{"formula": "tetragonal BaNa2La", "sg": "No. 123", "xc": "PBEsol", "energy of formation [eV per atom]": 0.2}
{"formula": "cubic MgPtTe", "sg": "No. 216", "xc": "PBEsol", "energy of formation [eV per atom]": -0.7}
{"formula": "Au3Ga2B", "sg": "Pmm2", "xc": "HSE06", "energy of formation [eV per atom]": 0.3}
{"formula": "rhombohedral In4Al3P7", "sg": "No. 160", "xc": "HSE06", "energy of formation [eV per atom]": -0.5}
{"formula": "In4AlPAs4", "sg": "Imm2", "xc": "r²SCAN+rVV10", "energy of formation [eV per atom]": -0.4}
{"formula": "orthorhombic CoSiO3", "sg": "No. 51", "xc": "r2SCAN", "remark": "doubtful: it includes the strain energy of another functional's geometry", "energy of formation [eV per atom]": -2.2}
{"formula": "orthorhombic SrZn2GaSn", "sg": "No. 44", "xc": "HSE06", "energy of formation [eV per atom]": -0.4}
{"formula": "tetragonal Mg2AuGaS4", "sg": "No. 121", "xc": "LDA", "energy of formation [eV per atom]": -1.0}
{"formula": "tetragonal ordered Ta0.5Nb0.5Pt4", "sg": "No. 83", "xc": "WC", "remark": "doubtful: it includes the strain energy of another functional's geometry", "energy of formation [eV per atom]": -0.5}
{"formula": "cubic Cu6BSn2", "sg": "No. 225", "xc": "AM05", "energy of formation [eV per atom]": 0.2}
{"formula": "hexagonal TiCu2", "sg": "No. 191", "xc": "LDA", "remark": "doubtful: it includes the strain energy of another functional's geometry", "energy of formation [eV per atom]": -0.1}
{"formula": "tetragonal MgV2Rh3", "sg": "No. 123", "xc": "HSE06", "remark": "doubtful: it includes the strain energy of another functional's geometry", "energy of formation [eV per atom]": -0.6}
{"formula": "orthorhombic ordered Mg0.25Cd0.25Zn0.5Se", "sg": "No. 38", "xc": "LDA", "energy of formation [eV per atom]": -0.7}
{"formula": "orthorhombic ZrTiVN3", "sg": "No. 44", "xc": "LDA", "remark": "doubtful: it includes the strain energy of another functional's geometry", "energy of formation [eV per atom]": -1.8}
{"formula": "rhombohedral ordered Mg0.4Hg0.2Zn0.4O", "sg": "No. 160", "xc": "LDA", "energy of formation [eV per atom]": -1.9}
{"formula": "orthorhombic Y2RuPtZn", "sg": "No. 44", "xc": "r²SCAN+rVV10", "energy of formation [eV per atom]": -0.8}
{"formula": "orthorhombic CdY3N", "sg": "No. 47", "xc": "r²SCAN+SOC", "energy of formation [eV per atom]": -0.9}
{"formula": "Ga3AlP3Sb", "sg": "R3m", "xc": "r²SCAN+D3(BJ)", "remark": "doubtful: it includes the strain energy of another functional's geometry", "energy of formation [eV per atom]": -0.4}
{"formula": "monoclinic ordered InSeBr0.5I0.5", "sg": "No. 8", "xc": "r²SCAN+D3(BJ)", "energy of formation [eV per atom]": -0.8}
{"formula": "orthorhombic CuGe2Te3", "sg": "No. 44", "xc": "PET-OMat-S (machine-learned potential)", "energy of formation [eV per atom]": 0.0}
{"formula": "monoclinic ordered GeS0.5Te1.5", "sg": "No. 8", "xc": "r²SCAN+D3(BJ)", "energy of formation [eV per atom]": -0.1}
{"formula": "trigonal ordered W0.25Mo0.75N", "sg": "No. 164", "xc": "LDA", "energy of formation [eV per atom]": -0.8}
{"formula": "tetragonal Hf4ZrCu", "sg": "No. 123", "xc": "LDA", "energy of formation [eV per atom]": -0.1}
{"formula": "rhombohedral ordered In0.2Al0.8Sb", "sg": "No. 160", "xc": "MS0", "energy of formation [eV per atom]": -0.2}